We ran r²SCAN on the (0001) C14 ScRu₂ surface (outermost layer half a plane of Ru, subsurface Sc) and found that its work function is 2.89 eV. We ran r²SCAN on the (001) Co₂ZnGa surface (I4/mmm, tetragonal) (outermost layer 2 Co, subsurface ZnGa) and found that its work function is 4.56 eV. We ran r²SCAN on the (100) Cu₃AsSe₂S₂ surface (C2, monoclinic) (outermost layer half a plane of Cu, subsurface SeS) and found that its work function is 4.90 eV. When the (110) surface of ScTi2Sn (Cmcm) (ending in Sn over Ti) is calculated with r²SCAN, the work function is 4.53 eV.